{"compound": "amorphous ternary oxide containing indium and gallium in a mole ratio of 2 to 1", "system": "O atom (of a hydroxyl; neighbours Ga at 1.90 Å (which has 5 O), In at 2.08 Å (5 O); H at 0.987 Å; 0.99 Å from the defect) at interstitial H (charge +1; as a hydroxyl; nearest metals Ga at 2.5 Å, In at 2.7 Å, In at 2.8 Å, Ga at 3.1 Å and In at 3.1 Å)", "method": "HSE06 ΔSCF on r2SCAN geometries", "remark": "a learned potential made the glass; includes a lasting rearrangement of the glass; without the cell's charged background, about 0.2 eV higher per unit of positive charge", "core-electron binding energy shift ΔCEBE of O 1s from the O mean in the defect-free film [eV]": 1.85}